{"formula": "amorphous SiO2 with 4.1 OH per nm²", "case": "band of the bend of OH bonded to Si (one mode per cell) at the reacting site after the step O-H* + SiPh(OMe)3 → O-SiPh(OMe)2* + MeOH, 1.5 nm² cell", "xc": "rev-vdW-DF2", "remark": "such values missed their lab check in r2SCAN+rVV10; one small patch, and a learned potential made the glass; the product may have lower forms", "harmonic vibrational wavenumber ν̃ [1/cm]": 1066}
{"formula": "reaction Hf(CF3)Cl3(g) → HfCl3(g) + CF3(g)", "xc": "r²SCAN-D4//ωB97X-D3(BJ)", "remark": "not checked against measurements", "dissociation energy at 0 K [eV]": 2.98}
{"formula": "tetragonal tungsten disilicide", "sg": "I4/mmm, #139", "case": "(112) slab, outer planes as cut: Si/Si/W/Si at depths of 0.0/0.7/1.3/2.0 Å, axes: 3.2 × 3.2 × 7.9 Å", "xc": "optB88-vdW//rev-vdW-DF2", "remark": "not checked against measurements", "work function φ [eV]": 4.72, "experiment": "WSi2 (I4/mmm): work function = 4.62 eV"}
{"formula": "F adsorbed on clean Ir(111), coverage 11.8 nm⁻²", "case": "reaction 1/2 F2(g) → F(surface), 0.76 nm² cell", "xc": "r²SCAN+rVV10", "remark": "this method missed its lab check", "mean energy of reaction for building up this coverage from zero [eV]": -2.62, "mean reaction energy between 7.9 nm⁻² and this coverage [eV]": -2.60}
{"formula": "gas-phase reaction GaCl2(NHtBu) → GaCl2(NH2) + Me2C=CH2", "xc": "transition-state theory on r²SCAN-D4//PBE0-D3(BJ)", "remark": "not checked against measurements", "log10 of the high-pressure-limit rate constant in s⁻¹ at 200 °C": -15.2, "log10 of the high-pressure-limit rate constant in s⁻¹ at 300 °C": -10.1, "log10 of the high-pressure-limit rate constant in s⁻¹ at 400 °C": -6.6}
{"formula": "bare Mo(110) vs. a-SiO2 (4.1 OH/nm²)", "case": "initial uptake of Mo(CO)6 after the inhibitor 2,2,6,6-tetramethyl-3,5-heptanedione (enol) (100 Pa; a full layer wherever it stays), precursor at 10 Pa", "xc": "transition-state theory on rev-vdW-DF2//r²SCAN+rVV10 (no better than guessing on published processes)", "remark": "this method missed its lab check on sticking probabilities; first steps on ideal surfaces, not a film's selectivity; one patch of a glass that a learned potential made; the slab has a lower form; this approach missed its lab check on selectivity; uptake on Mo(110) is rough; uptake on SiO2 is rough", "log10(R_Mo(110)/R_SiO2) for uptake at 150 °C": 7.9, "log10(R_Mo(110)/R_SiO2) for uptake at 250 °C": 6.1, "log10(R_Mo(110)/R_SiO2) for uptake at 350 °C": 4.9}
{"formula": "pseudomorphic Pd film on Au(110)", "xc": "r²SCAN+rVV10", "remark": "this method missed its lab check on wetting", "adsorption energy per atom of the first monolayer, free-atom reference (positive = exothermic) [eV]": 4.29, "first-monolayer subsurface energy relative to the surface overlayer, per atom (negative if burial is favoured) [eV]": -0.26}
{"formula": "cubic germanium", "sg": "Fd-3m, #227", "case": "in compression along [111], other stresses relaxed", "xc": "RPBE", "remark": "not checked against measurements", "ideal compressive strength σc (first local maximum in true stress) [GPa]": 16.8, "compressive engineering strain at peak stress [%]": 16}
{"formula": "silicon adatom on silicon-precovered ruthenium (0001) (15.7 × 10¹⁴ preadsorbed atoms/cm²)", "case": "1.02 nm² cell", "xc": "rev-vdW-DF2", "remark": "the layer is metastable", "nearest-neighbour distance from adsorbate Si to surface Si [Å]": 2.43}
{"formula": "Ga-doped m-Hf0.5Zr0.5O2 (P21/c), 6.25 cat% Ga, with 1.56% compensating O vacancies", "case": "clamped to the polar phase's (111) plane at -2% biaxial strain, in its own lowest orientation, one quasi-random Hf15Zr15Ga2O63 cell", "xc": "r²SCAN+rVV10", "remark": "the monoclinic phase is strongly distorted", "effective CN of O": 3.2, "mean bond length around O [Å]": 2.105}
{"formula": "SiMe3F adsorbed on hydroxylated monoclinic ZrO2(-111), with 4.5 bridging OH per nm²", "case": "coverage 0.75 per nm², intact", "xc": "r²SCAN+rVV10", "remark": "at best metastable, as a reacted form is lower in r2SCAN+rVV10", "adsorption-induced deformation energy of the surface [eV]": 0.07, "ΔE_def of the adsorbate [eV]": 0.04, "adsorbate-slab interaction energy, excluding deformation energies [eV]": -0.95, "nonlocal correlation contribution to the adsorption energy (dispersion) [eV]": -0.36}
{"formula": "bare C54-TiSi2(001)", "case": "C atom (bonded to O and W, and to 2 Si and Ti of the surface; one of 2 alike) of intact adsorbed W(CO)6, coverage 0.64 per nm²", "xc": "r²SCAN+rVV10", "remark": "the thin slab distorts; the surface is metastable, as it has a lower form; at best metastable, as a reacted form is lower", "d_C-O [Å]": 1.40, "d_C-W [Å]": 2.32, "distance from C to the nearest surface Si atom [Å]": 1.90, "d_max(C–Si) to the surface [Å]": 1.98, "d(C–Ti_surf) [Å]": 2.18, "vertical distance above the highest heavy atom of the adsorbate-free surface [Å]": 1.2}